Calculated properties

monoclinic Y₂Rh₂Al (C2/c) was studied in DFT (r2SCAN), where its permittivity at 633 nm (ε1) equals -0.61 and its permittivity at 633 nm (ε2) equals 17.

monoclinic trivanadium tetrasulfide (C2/m) was studied in DFT (r2SCAN), where its permittivity at 633 nm (ε1) equals 7.7 and its permittivity at 633 nm (ε2) equals 8.6.

AuBe5-type GdCu₅ was studied in DFT (r2SCAN), where its permittivity at 633 nm (ε1) equals -4.5 and its permittivity at 633 nm (ε2) equals 23.

tetragonal Ca₁₀Bi₄O₃ (I4/mmm) was studied in r2SCAN+rVV10, where its permittivity at 633 nm (ε1) equals 5.7 and its permittivity at 633 nm (ε2) equals 0.69.

cubic HfIrCu₄ (F4̄3m) was studied in DFT (r2SCAN), where its permittivity at 633 nm (ε1) equals 4.6 and its permittivity at 633 nm (ε2) equals 18.

Within DFT (r2SCAN), orthorhombic ZrPS (Immm) is found to have a permittivity at 633 nm (ε1) of 15 and a permittivity at 633 nm (ε2) of 4.5.

Within DFT (r2SCAN), tetragonal BaPdAl₃ (I4mm) is found to have a permittivity at 633 nm (ε1) of -12 and a permittivity at 633 nm (ε2) of 15.

Within DFT (r2SCAN), tetragonal GdFe₄Al₈ (I4/mmm) is found to have a permittivity at 633 nm (ε1) of 0.65 and a permittivity at 633 nm (ε2) of 18.

tetragonal TiW₂ (I4/mmm) was studied in DFT (r2SCAN), where its permittivity at 633 nm (ε1) equals 1.4 and its permittivity at 633 nm (ε2) equals 26.

Within DFT (r2SCAN), CrCoIr6 (P-6m2) is found to have a permittivity at 633 nm (ε1) of 0.01 and a permittivity at 633 nm (ε2) of 43.

monoclinic Ca₃RhC₄ (C2/m) was studied in DFT (r2SCAN), where its permittivity at 633 nm (ε1) equals 5.6 and its permittivity at 633 nm (ε2) equals 7.0.

orthorhombic Nb₃CSb (Cmcm) was studied in DFT (r2SCAN), where its permittivity at 633 nm (ε1) equals 2.9 and its permittivity at 633 nm (ε2) equals 20.

orthorhombic TaNb₂Pt₃ (Pmma) was studied in DFT (r2SCAN), where its permittivity at 633 nm (ε1) equals -5.8 and its permittivity at 633 nm (ε2) equals 34.

Within DFT (r2SCAN), orthorhombic SrNi₆Zn₆ (Immm) is found to have a permittivity at 633 nm (ε1) of -9.0 and a permittivity at 633 nm (ε2) of 17.

Within DFT (r2SCAN), Sc2MgNi2 (P4/mbm) is found to have a permittivity at 633 nm (ε1) of -6.1 and a permittivity at 633 nm (ε2) of 14.

CaIr4Sn6 (I-42m) was studied in DFT (r2SCAN), where its permittivity at 633 nm (ε1) equals 18 and its permittivity at 633 nm (ε2) equals 8.6.

Within DFT (r2SCAN), tetragonal SrNiPdP₂ (I4̄m2) is found to have a permittivity at 633 nm (ε1) of 0.24 and a permittivity at 633 nm (ε2) of 11.

Within DFT (r2SCAN), orthorhombic LaNi₃Rh₂ (Cmmm) is found to have a permittivity at 633 nm (ε1) of -13 and a permittivity at 633 nm (ε2) of 26.

Within DFT (r2SCAN), Sr3Au4P2 (C2/m) is found to have a permittivity at 633 nm (ε1) of 13 and a permittivity at 633 nm (ε2) of 14.

tetragonal Mg₂MoPd₉ (P4/mmm) was studied in DFT (r2SCAN), where its permittivity at 633 nm (ε1) equals -9.2 and its permittivity at 633 nm (ε2) equals 25.

orthorhombic MgCuZn₃ (Cmcm) was studied in DFT (r2SCAN), where its permittivity at 633 nm (ε1) equals -26 and its permittivity at 633 nm (ε2) equals 24.

Within DFT (r2SCAN), tetragonal BaAl₂Sn₂ (P4/nmm) is found to have a permittivity at 633 nm (ε1) of 8.6 and a permittivity at 633 nm (ε2) of 21.

tetragonal ThPtSi (I4₁md) was studied in DFT (r2SCAN), where its permittivity at 633 nm (ε1) equals 6.2 and its permittivity at 633 nm (ε2) equals 13.

La2Ag3Zn4Al (P-4m2) was studied in DFT (r2SCAN), where its permittivity at 633 nm (ε1) equals -6.7 and its permittivity at 633 nm (ε2) equals 13.

Within DFT (r2SCAN), Ba2InGe2 (C2/m) is found to have a permittivity at 633 nm (ε1) of 8.5 and a permittivity at 633 nm (ε2) of 14.

La2CuAg (Pmc21) was studied in DFT (r2SCAN), where its permittivity at 633 nm (ε1) equals -8.8 and its permittivity at 633 nm (ε2) equals 13.

tetragonal BaIrZn₂Sn (P4/mmm) was studied in DFT (r2SCAN), where its permittivity at 633 nm (ε1) equals 8.4 and its permittivity at 633 nm (ε2) equals 14.

Within DFT (r2SCAN), Ba2Cu5Si4 (C2/m) is found to have a permittivity at 633 nm (ε1) of 1.3 and a permittivity at 633 nm (ε2) of 17.

tetragonal Ta₂Pt₉In (P4/mmm) was studied in DFT (r2SCAN), where its permittivity at 633 nm (ε1) equals 20 and its permittivity at 633 nm (ε2) equals 29.

tetragonal La₃ZnGa₂ (P4/mmm) was studied in DFT (r2SCAN), where its permittivity at 633 nm (ε1) equals -1.6 and its permittivity at 633 nm (ε2) equals 22.

Within DFT (r2SCAN), orthorhombic HoAu₃ (Pmmn) is found to have a permittivity at 633 nm (ε1) of -9.6 and a permittivity at 633 nm (ε2) of 17.

orthorhombic copper germanium sulphide (Imm2) was studied in DFT (r2SCAN), where its permittivity at 633 nm (ε1) equals 8.7 and its permittivity at 633 nm (ε2) equals 5.1.